{"compound": "NaCl-type potassium hydride", "method": "perturbation theory (r²SCAN)", "electronic permittivity, as AMSET was given it": 2.6}